Simulation summary

Crystal	System	Method	Remark	log10 of the uptake rate on TiSi₂(001) over that on SiO₂ at 150 °C	log10 of the uptake rate on TiSi₂(001) over that on SiO₂ at 250 °C	log10 of the uptake rate on TiSi₂(001) over that on SiO₂ at 350 °C
clean C54-TiSi₂(001) relative to a-SiO₂ with a surface coverage of 4.1 OH nm⁻²	initial uptake of bis(cyclopentadienyl)dimethylhafnium with no inhibitor, precursor pressure of 10 Pa	transition-state theory on rev-vdW-DF2//r2SCAN+rVV10 (no better than guessing on published processes)	this method missed its lab check on sticking probabilities; first steps on ideal surfaces, not a film's selectivity; one patch of a glass that a learned potential made; the slab has a lower form; this approach missed its lab check on selectivity	0.0	0.1	0.4